DFT results

PtZrHfSe3STe2 in No. 8 by r2SCAN+D3(BJ) => hole mass (harmonic mean over directions) 0.313 m_e, highest zone-centre vibration of the computed cell 370.9 cm⁻¹
RbCs3Br4 in No. 65 by TASK (remark: doubtful) => hole mass (harmonic mean over directions) 2.103 m_e